Simulation summary

formula	space group	case	functional	remark	heat of formation [eV per atom]
NbPt3	I4/mmm, #139	-	HSE06	-	-0.8
Ti2Au	I4/mmm, #139	-	PBEsol	-	-0.4
CaIrPtSiGe	P21/m, #11	2 + 2 superlattice	r2SCAN	-	-0.9
Zr2Mn2Co2SnPb	Pmn21	2 + 2 superlattice	r2SCAN	doubtful: the cells may be in different spin or electronic states, so their differences needn't come from the stated change	-0.1
ScGaGeTe	P2/m, #10	1 + 1 superlattice	r2SCAN	-	-0.5
Pb3SnTe4	C2/m	-	HSE06	-	-0.4
Ir2GaSn	P-6m2, #187	-	r2SCAN	-	-0.2
Ir3PtNi2	P3m1, #156	-	r2SCAN	doubtful: it includes the strain energy of another functional's geometry	0.1
AuCuCoSn	Pmmm, #47	-	HSE06	-	0.2
ScAlO3	Pm-3m, #221	-	MACE-MPA-0 (machine-learned potential)	-	-3.0
Zr8NiPtGa2	P422, #89	-	PBEsol	-	-0.5
CrPt	P4/mmm, #123	-	PBEsol	-	-0.1
ZrNb2Cd	P42/mmc	-	r2SCAN	-	0.1
cubic perovskite CaNbO3	-	-	RPA@r2SCAN	-	-2.9
Zr2MnZn	P4/mmm, #123	-	SevenNet-l3i5 (machine-learned potential)	-	-0.2
delafossite AgInO2	R-3m	-	r2SCAN+D4	doubtful: it includes the strain energy of another functional's geometry	-1.3
PtAu3	R-3m	-	WC	doubtful: it includes the strain energy of another functional's geometry	0.0
Hf4Co2NiPd	Pmm2	1 + 1 superlattice	PET-OMat-S (machine-learned potential)	-	-0.5
Hf2RuRh	P4/mmm, #123	1 + 1 superlattice	r2SCAN	-	-0.9
LuScCu2Si2	P-6m2	2 + 2 superlattice	rMS-RPBEl	doubtful: it includes the strain energy of another functional's geometry	-0.6
Nb6CoRh	Pm-3, #200	1 + 1 superlattice	r2SCAN	-	-0.2
ZrTiSeTe3	Pm, #6	-	LDA	doubtful: it includes the strain energy of another functional's geometry	-0.9
MgHfNbC	P2/c	2 + 2 superlattice	OFR2	-	-0.5
CdHgSe2	R-3m	-	r2SCAN+rVV10	doubtful: it includes the strain energy of another functional's geometry	-0.4